r2SCAN meta-GGA run on ZrNiH3 [Cmcm], (021) surface, no spin finished: electron work function = 4.67 eV
r2SCAN meta-GGA run on Ti₂Mo₂GeC₃(0001) [P6₃/mmc, no. 194] finished: electron work function = 5.02 eV
SCAN run on Mg-Ti-Ru compound Mg₂Ti₂Ru [I4/mmm, no. 139] finished: maximum local moment m_max = 0.62 μ_B, magnetization = 0.00 T, magnitude of the spin polarisation P at the Fermi energy = 0.00 %, min(E_non-FM) − E_FM = -18 meV per magnetic atom
r2SCAN meta-GGA run on Ta-Bi compound Ta₄Bi [P4/nmm, no. 129] finished: mass density = 14.81 g/cm^3, energy above the convex hull of competing phases = 28 meV atom⁻¹, cohesive energy E_c = 6.80 eV atom⁻¹, density of states at the Fermi level = 0.81 per eV per atom